Computed values

| Crystal | Space group | Case | Functional | Remark | Result |
|---|---|---|---|---|---|
| Q³ α-cristobalite SiO2(101) surface (4.9 SiOH nm⁻²) | - | band of the Si-O stretch of OH bonded to Si (mixed with the bend of OH bonded to Si; motion of the slab's own bonds; 8 modes per cell) at the reacting site before the step In-O-H* + HfCl4 → In-O-HfCl3* + HCl (earlier: InMe3 binds at O-H and loses Me as CH4, then H2O replaces the grafted group's Me with OH, releasing CH4 (twice)), 1.6 nm² cell | rev-vdW-DF2 | such values missed their lab check in r2SCAN+rVV10 | intensity-weighted mean harmonic frequency 917 cm^-1 |
| atomic hydrogen adsorbed as a layer on Ir(100) | - | 1.19 nm² cell | RPBE//rev-vdW-DF2 | - | average formation energy per adsorbed species at 15.9 per square nanometre, relative to H2 in the gas phase -0.49 eV; average formation energy per adsorbed species at 21.0 per square nanometre, relative to H2 in the gas phase -0.41 eV; average formation energy per adsorbed species at 23.5 per square nanometre, relative to H2 in the gas phase -0.37 eV |
| monoclinic HfO2 | P21/c, No. 14 | Cu–Sc defect pair (Cu_i–Sc_Hf), charge -1, spin 1/2, about C1 symmetry, nucleus: Hf with 7 O at 2.09 to 2.30 Å and 1 Cu at 2.58 Å, 2.58 Å from the atom with the most spin | PBEsol on HSE06 geometries | this charge is never the stable one | atomic spin population (Voronoi partitioning) 0.140 electrons |
| bare Cu2O(111) | - | C atom (bonded to O and 2 C; one of 2 alike) of intact adsorbed acetylacetone (enol), coverage 0.81 per nm² | PBEsol ΔSCF on r²SCAN+rVV10 geometries | its lab check passed, but had no case like this; another termination may be more stable; the surface is metastable, as it has a lower form; includes a rearrangement of the slab; less sure, as electrons probably drifted into a level that the hole pulls down | C 1s core ionization energy (relative to the vacuum level of the surface with no adsorbate, calibrated using one experimental peak) 291.59 eV |
| rearranged form of amorphous InGaZnO4 with OH, then modified (OH replaced by Cl: 6.9 per nm²) | - | recoil ejection of ZnCl from the surface, kick along the outward normal to the group ZnCl as a whole with ligands that it shared with its neighbours, which has 3 Zn-O, 1 Zn-Cl and 2 Cl-Zn bonds to the surface and whose Zn lies 1.70 Å below the highest atom, 1.16 nm² cell at 0 K | r²SCAN molecular dynamics | not checked against measurements; it probably has to squeeze past another atom; a weaker kick sends it skimming sideways, and might free it in the end; a learned potential made the glass; the threshold for a recoil of one of its atoms alone could be quite different | critical recoil energy 12.7 eV; ratio of threshold recoil energy to frozen-atom removal energy 1.46 |
| amorphous Si3N4 with 4.3 NH2 and 4.3 NH per nm² | - | band of the bend of NH bonded to two Si (mixed with the antisymmetric Si-N stretch of NH bonded to two Si; the 2nd highest in wavenumber of 3 such; 3 modes per cell), 1.2 nm² cell | r²SCAN+rVV10 | one small patch, and a learned potential made the glass | proportion of the band due to the named motion 80 % |
| hydroxylated α-Al2O3(0001) termination with 15.3 μ-OH/nm² | - | Al atom (bonded to 3 C, and to O of the surface) of intact adsorbed Al2Me6, coverage 0.73 per nm² | HSE06 ΔSCF on r²SCAN+rVV10 geometries | its lab check passed, but had no case like this; partly dissociated, with a bond stretched by over 18% | Al 2p3/2 core-level shift with respect to the substrate line -0.31 eV |
| interstitial H in amorphous In-Ga-Mg oxide (In:Ga:Mg = 1:1:1) | - | Fermi level at the conduction band minimum, against ½H2 | HSE06 | a learned potential made the glass; not checked against measurements; some of its traps are shallow in r2SCAN, and may ionise in a larger cell | σ of the defect formation energy E^f over all sampled sites for q = -1 0.40 eV |
| InAl3P4 | P-43m | Co on Al's site, an ordered alloy | r²SCAN | - | Q_Bader(Co), q = +1 0.47 e; Q_Bader(Co), q = -1 0.66 e |
| amorphous In-Ga oxide (In:Ga = 2:1) | - | In atom (with a share of the trapped electrons; neighbours O at 2.16, 2.19, 2.20 and 2.30 Å; nearest metal In at 2.77 Å; 4.82 Å from the defect) at interstitial H (charge -1; as a hydroxyl; nearest metals In at 2.4 Å, In at 2.5 Å, In at 2.5 Å, In at 2.6 Å and Ga at 3.0 Å) | LAK on r²SCAN geometries | such values missed their lab check, which had only other elements; a learned potential made the glass; metals trap two of the electrons, and in HSE06 such forms are almost never as stable as charge +1; includes a lasting rearrangement of the glass | ¹¹⁵In NQCC (C_Q) 129 MHz; EFG tensor asymmetry 0.16 |
| Ga-Zn-O in the amorphous phase (Ga:Zn at. ratio 1:1) | - | O atom (neighbours Ga at 1.86 Å (which has 4 O), Ga at 1.87 Å (4 O), Zn at 1.99 Å (4 O)), defect-free, quenched sample 8, rearranged to a lower form, 1 eV broadening, energy scale calibrated to ZnO's measured peak | LAK with a full core hole on r²SCAN geometries | not checked against measurements; a learned potential made the glass | O K-edge XANES peak height (absolute cross section, peak 1 of 3) 0.96 Mb; peak absorption cross section at the oxygen K edge (2nd peak out of 3) 0.96 Mb; O K-edge XAS peak height (absolute cross section, 3rd of 3 peaks) 0.46 Mb |
| diffusion of the Ni vacancy along the coincidence interface of Si-terminated NiSi2(111) with Ta-terminated WC-type TaN(0001) | - | matched at 7:12 surface cells, rotated by 10.9°, TaN strained by -1% and -1% | r²SCAN | this method missed its lab check; an idealized interface | segregation energy relative to the same defect in bulk NiSi2 (negative = favourable) -0.58 eV |